DFT results

HfZr3Sn2As2 (#156) by SevenNet-0 (machine-learned potential) → single-crystal elastic constant C44 53.27 GPa, νH 0.369, speed of sound (longitudinal, polycrystalline) 4.287 km/s, transverse elastic wave velocity in the polycrystal 1.954 km/s, Debye temperature (elastic) 232.7 K
Zr4C3O (#166) by SevenNet-0 (machine-learned potential) → single-crystal elastic constant C44 101.0 GPa, νH 0.302, speed of sound (longitudinal, polycrystalline) 7.385 km/s, transverse elastic wave velocity in the polycrystal 3.935 km/s, Debye temperature (elastic) 557.7 K
Nb3Ta2Mo2 (#166) by PET-OMAD-S (machine-learned potential) → single-crystal elastic constant C44 59.07 GPa, νH 0.380, speed of sound (longitudinal, polycrystalline) 4.595 km/s, transverse elastic wave velocity in the polycrystal 2.023 km/s, Debye temperature (elastic) 265.2 K
ScSb2O4Cl (#123), cell parameters taken from LuSb2O4Cl by SevenNet-l3i5 (machine-learned potential) → single-crystal elastic constant C44 14.04 GPa, νH 0.293, speed of sound (longitudinal, polycrystalline) 4.772 km/s, transverse elastic wave velocity in the polycrystal 2.583 km/s, Debye temperature (elastic) 343.3 K
HfCd (P4/nmm), on the lattice of HfAg by r2SCAN meta-GGA → single-crystal elastic constant C44 100.9 GPa
Fr2NaLiS2 (#115) by PET-MAD-S 1.6 (machine-learned potential) → single-crystal elastic constant C44 10.22 GPa, νH 0.251, speed of sound (longitudinal, polycrystalline) 1.987 km/s, transverse elastic wave velocity in the polycrystal 1.146 km/s, Debye temperature (elastic) 122.0 K
Cd6HgS3Te4 (#160) by PET-MAD-S 1.6 (machine-learned potential) → single-crystal elastic constant C44 12.17 GPa, νH 0.359, speed of sound (longitudinal, polycrystalline) 3.319 km/s, transverse elastic wave velocity in the polycrystal 1.555 km/s, Debye temperature (elastic) 166.4 K
La2PtBi2 (#194) by SevenNet-l3i5 (machine-learned potential) → single-crystal elastic constant C44 25.85 GPa, νH 0.384, speed of sound (longitudinal, polycrystalline) 3.054 km/s, transverse elastic wave velocity in the polycrystal 1.325 km/s, Debye temperature (elastic) 141.4 K
TaVPt2 (#123) by PET-OMat-S (machine-learned potential) → single-crystal elastic constant C44 145.4 GPa, νH 0.271, speed of sound (longitudinal, polycrystalline) 4.835 km/s, transverse elastic wave velocity in the polycrystal 2.709 km/s, Debye temperature (elastic) 361.1 K
Au2SnP2 (#164) by PET-MAD-S 1.6 (machine-learned potential) → single-crystal elastic constant C44 55.47 GPa, νH 0.372, speed of sound (longitudinal, polycrystalline) 3.439 km/s, transverse elastic wave velocity in the polycrystal 1.554 km/s, Debye temperature (elastic) 193.6 K
ScB4Sb5 (#82) by PET-MAD-S 1.6+D3(BJ) (machine-learned potential) → single-crystal elastic constant C44 30.09 GPa, νH 0.366, speed of sound (longitudinal, polycrystalline) 4.363 km/s, transverse elastic wave velocity in the polycrystal 2.004 km/s, Debye temperature (elastic) 244.6 K
Al4NPAs2 (P3m1) by PET-OMAD-S (machine-learned potential) → single-crystal elastic constant C44 34.42 GPa, νH 0.352, HV (empirical estimate) 4.297 GPa, speed of sound (longitudinal, polycrystalline) 6.126 km/s, transverse elastic wave velocity in the polycrystal 2.927 km/s, Debye temperature (elastic) 367.8 K